When NbCo₂ (space group Cmcm) is calculated with PBEsol, the lattice parameter a is 4.711 Å, the unit-cell parameter b is 8.159 Å, the lattice parameter c is 7.652 Å, the theoretical density is 9.520 g/cm³, the nearest-neighbor distance averaged over all atoms is 2.475 Å and the average bond length from Nb to its 16 closest atoms is 2.787 Å.
We ran r²SCAN on a (100) slab of Zr₂ZnAl (about 11 Å thick ({110} on the underlying tetragonal axes), with Tl for the outermost Al) and found that its WF is 3.9 eV.
We ran r²SCAN on neutral phosphorus on the indium site (P_In) (site 1 of 3) in In₃P₂As (space group C2) (36-atom cell) and found that its mean radial shift ⟨Δr⟩ of the defect's first neighbours (negative if inward) is -0.110 Å and its maximum host-atom displacement Δr_max is 0.232 Å.
We ran PBEsol on a (001) slab of Y₂Sb (about 8 Å thick, with Er for the outermost Y) and found that its calculated bandgap energy is 0.0 eV.